First-principles data

Crystal & Space group & System & Method & Remark & Result & experiment \\
\hline
GaSe & - & two-dimensional crystal, in-plane strain: +1.5%, biaxial & SCAN & - & calculated Eg^dir 2.106 eV & - \\
TaMoC2 & P4/mmm & - & PBEsol & - & elastic-constant Debye temperature TD 620.8 K & - \\
FeRhNi2 & F-43m, No. 216 & - & MACE-MPA-0 (machine-learned potential) & without LO-TO splitting & highest Γ-point phonon frequency 201 1/cm & - \\
TiInP2 & P4/mmm, No. 123 & - & LDA & - & density of states N(E) averaged over approximately EF ± 0.2 eV 0.546 states/eV per atom; mean Fermi velocity ⟨vF⟩ 5.013 10⁵ m/s & - \\
Y2Ni2BiSb & R3m & - & PBE & doubtful: it includes the strain energy of another functional's geometry & formation energy per atom -0.80 eV/atom & - \\
CdHg3Zn2S6 & P3m1, No. 156 & - & HSE06@PBE & - & calculated Eg^dir 1.093 eV & - \\
SrCuOS & Pm & -3% uniaxial strain along [100] & LDA & - & density of states N(E) averaged over approximately EF ± 0.2 eV 0.352 states/eV per atom; E_strain 1.982 meV/atom; uniaxial tensile stress (negative in compression) -1.184 GPa & - \\
Fe2Sn & Cmmm & - & PET-OMat-S (machine-learned potential) & doubtful: it relaxed to a cell whose proportions differ from the given one's by over 8% & maximum zone-centre phonon frequency ω_max of the modelled cell 260.3 1/cm & - \\
Al2CTe & R3m, No. 160 & +4.5% [1-100]/[0001] shear strain & PBE & - & E_strain 2.651 meV/atom; τ_shear 0.936 GPa & - \\
Au2AgSn & P-6m2, No. 187 & - & SevenNet-l3i5 (machine-learned potential) & without LO-TO splitting & highest Γ-point phonon frequency 144 1/cm & - \\
MoPt & P-6m2, No. 187 & ε_biax = -2% in the (0001) plane & PBEsol & - & unit-cell parameter a 2.724 Å; lattice parameter c 4.549 Å; ρ_calc 16.54 g/cm³; mean nearest-neighbour distance 2.724 Å; shortest bond length from Pt to its first coordination sphere 2.724 Å; largest Pt–ligand distance in the first coordination shell 2.765 Å & unstrained MoPt (phase not stated): density 15.7 g/cm³ (approximate) \\
CuPt-ordered In0.5Ga0.5P & - & ε_biax = -2.4% in the (10-10) plane & GFN1-xTB (tight binding) & - & frequency of the lowest Γ-point optical mode (negative values denote imaginary frequencies) 45.89 1/cm & - \\
WMo3S5Se3 & Cm, No. 8 & ε_biax = +0.75% in the (100) plane & PBE+D3(BJ) & - & atomic volume 18.4 Å³ per atom & - \\
zinc-blende CdTe & F-43m, No. 216 & - & PBE & - & energy difference ΔE vs. the rock salt (B1) structure -179.5 meV/atom & - \\
NaCuO & F-43m & - & PBE & - & formation energy per atom -0.42 eV/atom & - \\
TmCo4Ge2 & P4_2/mnm, No. 136 & - & PBE & - & unit-cell parameter a 7.218 Å; lattice parameter c 3.689 Å & - \\